Computed values

formula, space group, case, method, remark, result
"aqueous Cd(OH)(H2O)2-SH + H3PO4 reaction (Cd–S cleavage, CdS cluster model)", -, "with 3 extra water molecules treated explicitly, 1 mol L⁻¹ etchant, direct pathway involving no adduct", ωB97M-V/SMD//B3LYP-D4, "this method missed its lab check; the metal has fewer neighbors than in many solids, so may react far more easily than its film; the metal may hold too few waters; ωB97M-V's barriers on metals are below measured ones", "Gibbs free energy barrier at 25 °C (largest rise from the reactants or any preceding minimum, including off-path minima) 48.4 kJ/mol; log10(k_Eyring/s⁻¹) per bond at 25 °C with 1 mol/L etchant 4.3"
"excess Ag atom dissolved in methylated organosilicate (SiCOH), one –CH3 per Si", -, "charge q = 0, average of all cells", DD-PBE0 on r2SCAN geometries, not checked against measurements; the glass is a bond-switching model, Em for migration 10 Å away from the lowest-energy site 0.49 eV
A-type La2O3, -, "La-site Ni, total spin moment of 4 μB in the +1 charge state and 3 μB in the 0 charge state", DD-r2SCAN + one-dimensional multiphonon theory with HSE06 coupling, "the same atoms are lower as another defect; the host also self-traps holes; from an extrapolated curve; such values missed their lab check badly, and real capture can be far faster", σp(T = 300 K) for direct multiphonon capture of a hole at a defect of charge 0 9e-15 cm²
"amorphous mixed oxide of indium, gallium and zinc in the atomic proportions 2:1:2", -, "O atom (bonded to 2 Ga and 1 Zn; 3.43 Å from the defect) at an O vacancy with one H 3.5 Å away (charge -1; as H on metal; the missing O was bonded to 2 In and 1 Zn; the metals nearest to the vacant site are In at 1.6 Å, Zn at 1.7 Å, Zn at 1.8 Å, In at 3.6 Å and Zn at 4.0 Å)", LAK on r2SCAN geometries, "such values missed their lab check; a learned potential made the glass; metals trap two of the electrons, and in HSE06 such forms are almost never as stable as charge +1", ¹⁷O quadrupole coupling constant (C_Q) 3.78 MHz
"hydroxylated β-Ga2O3(010), with 5.8 terminal OH and 5.8 bridging OH per nm²", -, "reaction OH* + H2S → SH* + H2O (surface group's replacement), 1.37 nm² cell", transition-state theory on HSE06-D3(BJ)//r2SCAN+rVV10, not checked against measurements; the barrier may be largely the molecule's release from another site, log10 of the rate constant in s⁻¹ from the adsorbed state at 300 °C 10.0; log10 of the rate constant in s⁻¹ from the adsorbed state at 400 °C 10.4
gas-phase ligand exchange Rh(acac)(cod) + SiH3N(CH3)2 → Rh(N(CH3)2)(cod) + SiH3OC(CH3)(CHC(CH3)(O)), -, "acac: acetylacetonate, cod: 1,5-cyclooctadiene", ωB97X-D3(BJ), -, entropy of reaction at 298 K and 1 bar 14.6 J/(mol K); ΣZPE(products) − ΣZPE(reactants) -3.8 kJ/mol
unsupported (001) nanosheet comprising 6 cationic layers of orthorhombic Pca21-Hf0.5Zr0.5O2, -, "polar axis c, Hf and Zr in alternate planes, 1×2 cell, with 2 × (OH⁻ added on the positive face and H⁺ added on the negative face), doped with 1 La for Hf and 1 F for O per 53 Å² cell, dopants in the outermost cation layer at the polarization's positive face", r2SCAN+rVV10, not checked against measurements, mean CN_eff(La) 5.2; avg. bond length (La) 2.406 Å; average net Bader charge per La atom 2.19 e; ⟨CN⟩(F–cation) 3; avg. bond length (F) 2.550 Å; average net Bader charge per F atom -0.80 e
Al–I scission step Al(CH3CH(CH2)CH3)2I* → Al(CH3CH(CH2)CH3)2* + I* on the Al/Cu termination of η2-CuAl(001) (axes b < c < a), -, -, harmonic transition-state theory on optB88-vdW//rev-vdW-DF2, the same calculation in rev-vdW-DF2 missed its lab check on barriers, "log10 of the forward rate coefficient in s⁻¹ at 200 °C 11.8; log10 of the forward rate coefficient in s⁻¹ at 300 °C 12.0; log10 of the forward rate coefficient in s⁻¹ at 400 °C 12.1; log10 of the reverse rate coefficient in s⁻¹ per surface site at 300 °C, for unit coverages of the reacting species 11.4; log10 of the reactive sticking coefficient at 300 °C 0.0"
third transition state in the aqueous cleavage of the Si-N bond of Si(NH2)2-NH in the ring Si(NH2)2NH(SiH2NH) (a cluster model of silicon nitride) by water (helped by H3PO4), -, "3 further explicit waters, etchant at 1 mol/L, associative path; at this point: H transfer", B3LYP-D4/C-PCM, -, silicon–nitrogen separation along the bond to the leaving group 1.840 Å; imag. freq. (abs. value) 345 1/cm
cubic Y2O3, -, "vacancy–Al defect pair (v_{O}–Al_{Y}), defect charge 0, Y site with CN = 6, host d(Y–O) = 2.25–2.33 Å", r2SCAN, "such values missed their lab check, which had only other elements", initial-state Y 3d core-level binding energy shift relative to the pristine crystal for an atom 5.0 Å from the defect center 0.24 eV
vitreous InGaZnO4, -, "reaction In-O + HCl → In-Cl + H-O of one molecule with one In-O bond, one 2.09 Å bond taken as typical, In (attacked, 5 O neighbours) and O (leaving, 1 Ga, 1 Zn and 1 In neighbours at 102° and 137° to the bond)", rev-vdW-DF2 on r2SCAN+rVV10 geometries, the same calculation in r2SCAN+rVV10 missed its lab check on reaction energies; a learned potential made the glass; other bonds change too; the search is unsure in glasses with a metal; the molecule falls apart with no barrier; the attacked bond doesn't fully break, "ΔE_rxn (vs. free molecule + empty glass, negative = favourable) 1.21 eV"
O vacancy in the near-interface region of crystalline monoclinic ZrO2(001) on amorphous SiO2, -, "layer: amorphous SiO2, distance from interface 2: 3.5 Å, bonded atoms: 2 Si", HSE06, one site in one model, "net spin moment, q = +1 1 μ_B; shortest Si···Si separation across the vacancy, charge state +1 2.67 Å; peak single-atom spin from Hirshfeld population analysis, on Si, in the +1 charge state 0.37 μ_B"
HfN, Fm-3m, "vacancy-mediated Cd diffusion, on the N sublattice, in a pair with one N vacancy", r2SCAN, not checked against measurements; activation energies built on it missed their lab check, "migration barrier in all three dimensions 3.19 eV; highest saddle-point energy for solute jumps, relative to the most stable solute–vacancy pair 2.76 eV"
"the aqueous conversion of [Fe(C3H2O4)3]³⁻ (octahedral, sextet, ligand bound by 6 carboxyl O) to [Fe(C3H2O4)3(H2O)]³⁻ (octahedral, sextet, ligand bound by 5 carboxyl O)", -, "balanced by liquid water; ligand, in any protonation state: malonate", PBE0-D3(BJ)/SMD//B3LYP-D4 with no outer waters, not checked against measurements, change in standard Gibbs free energy at 25 °C 29.5 kJ/mol
"OH-terminated α-cristobalite SiO2(101), 4.9 single SiOH/nm²", -, "reaction O-VCl3* + H2O → O-VCl2(OH)* + HCl (co-reactant's ligand exchange; following O-H* + VCl4 → O-VCl3* + HCl; the grafted V is bonded to one O and one OH of the surface), cell cross-section 1.63 nm² parallel to the surface", HSE06-D3(BJ)//r2SCAN+rVV10 with a CCSD(T) cluster correction, not checked against measurements, "E_ads of the unreacted molecule (negative = bound) -1.01 eV; net reaction energy including product desorption, from separated reactants to separated products 0.12 eV; product-complex energy relative to the separated reactants (products adsorbed, not yet desorbed) -0.31 eV; desorption energy of the gaseous product 0.43 eV"
amorphous HfO2/amorphous InGa3Zn2O8 heterostructure, -, In atom (bonded to 4 O at 2.02 to 2.10 Å; 3.0 Å from the defect's centre; 5.4 Å into the amorphous InGa3Zn2O8 from the interface) at an O vacancy with added 2 H (charge +2; 5.9 Å into the amorphous InGa3Zn2O8 from the interface) in a stack, HSE06, one small model of the interface; includes a wider rearrangement of the stack; atoms move off their sites; the passivant doesn't stay bonded at the defect, IAO partial charge on In in the ground state 1.23 e
Be atom occupying an Ru site in amorphous Ru72B28, -, unweighted average over sites, RPBE on r2SCAN geometries, not checked against measurements; a learned potential made the glass, site-substitution energy against elemental bulk Be and Ru -0.58 eV
a-InGaO (In:Ga = 1:2), -, "O atom (bonded to 1 In and 3 Ga; to 1 In and 2 Ga without the defect; 3.33 Å from the defect) at an O vacancy (charge +2; the missing O was bonded to 3 Ga; nearest metals Ga at 1.9 Å, Ga at 2.2 Å, Ga at 2.6 Å, In at 2.8 Å and Ga at 3.1 Å)", LAK on r2SCAN geometries, "such values missed their lab check; a learned potential made the glass; includes a lasting rearrangement of the glass; the sign means little, as η is near 1", ¹⁷O quadrupole coupling constant (C_Q) -1.56 MHz
bare Ru(0001) surface, -, "band of the C-C stretch of CH3 bonded to C (one mode per cell) at the reacting site before the step Et* → CH2=CH2* + H* (earlier: Et is adsorbed alone), cell covering 1.0 square nanometres", r2SCAN+rVV10, such values missed their lab check in r2SCAN+rVV10, ν̃_harm 967 1/cm
AlBrCl on Al-terminated D0₂₃-ZrAl3(110), -, -, rev-vdW-DF2, this method missed its lab check, "ΔE_form (ref. Al(s), HBr(g), HCl(g), H2(g)) -3.48 eV"
Ge, -, "N–vacancy pair (v_{Ge}–N_{Ge}), at the measured lattice, charge -2, spin 1/2, about Cs symmetry, nucleus: Ge with 3 Ge at 2.48 to 2.53 Å, with the most spin, mean of 2 alike", r2SCAN on HSE06 geometries, probably depends on the cell's size; sensitive to the k-mesh; the isotropic part lacks core polarization, isotropic ⁷³Ge hyperfine constant -173 MHz; b(⁷³Ge) (hyperfine tensor with A∥ = a + 2b) -6.31 MHz
clean GaP(110), -, "etch step HBr(g) → Br (on 1 Ga) + H (on 1 P) (HBr splitting its H-Br bond, starting over Ga and P), simulation cell with a 1.25 nm² cross-section parallel to the surface", HSE06-D3(BJ)//r2SCAN+rVV10, not checked against measurements, "adsorption energy E_ads prior to reaction, with negative values for exothermic adsorption -0.50 eV; E(product) − E(separated reactants) -1.62 eV; reaction energy of the same dissociation from separated reactants to the lowest-energy product found (bonding may differ from the equation) -1.83 eV"
"SiF3-Si(SiH3)(GeH3)2 as a SiGe cluster model, Si-Si bond oxidized by HO2⁻(aq)", -, "extra explicit H2O: 3, etchant: 1 mol/L, reaction type: multistep oxidation", r2SCAN-D4/SMD//B3LYP-D4, "this method missed its lab check; no saddle was found, so a constrained structure stands in for it", free energy of the Si–O bond-forming transition state TS1 relative to the isolated reactants at 25 °C 24.0 kJ/mol
clean MgO(100) surface, -, "ordered monolayer of the sulfonic acid C4H10O3S (R-SO3H → RSO3* + H*, R = butyl, H* on a surface anion), molecules packed at 3.25 per nm², 2 to a cell", optB88-vdW on rev-vdW-DF2 geometries, not checked against measurements, reaction energy per molecule relative to the uncoated surface and gas-phase molecules (negative = favorable) -2.55 eV